Computed values

According to r²SCAN+rVV10, the reaction Ga-O + HF → Ga-F + H-O of one molecule with one Ga-O bond in amorphous-phase Ga₂O₃ (at one 2.01 Å bond picked as typical, with the attacked Ga bonded to 6 O, and the leaving O to 3 Ga at angles of 107° and 131° to the bond, before the molecule comes) (remark: a learned potential made the glass) has a Bader charge of the attacked Ga of 2.02 e and a Bader charge of the leaving O of -1.30 e.